DFT results

formula & symmetry & system & functional & V/N [Å³/atom] \\
\hline
PdTa & P4/nmm & under uniaxial strain of +0.8% in the [100] direction & EAM (force field) & 17.2 \\